DFT results

At the BEEF-vdW level, an Al<sub>Cu</sub> center in tetragonal Bi<sub>2</sub>CuO<sub>4</sub> [I4/mmm, No. 139] (on 1 of 5 sublattice sites) (remark: doubtful: it includes the strain energy of another functional's geometry) shows an energy of substitution of -4.2 eV.
At the r²SCAN level, a Sb<sub>S</sub> center (site 3 of 3) in trigonal MgCdSSe [P3m1, No. 156] (on 1 of 9 sublattice sites) shows an energy of substitution of 3.6 eV.
According to r²SCAN, a Mo<sub>Mn</sub> center in Heusler Co<sub>2</sub>MnGa (on 1 of 8 sublattice sites) has an energy of substitution of 0.1 eV.
At the GGA-PBEsol level, a Te<sub>S</sub> center (site 2 of 2) in rhombohedral La<sub>8</sub>As<sub>3</sub>PS<sub>4</sub> [R-3m, No. 166] (on 1 of 8 sublattice sites) shows an energy of substitution of 1.6 eV.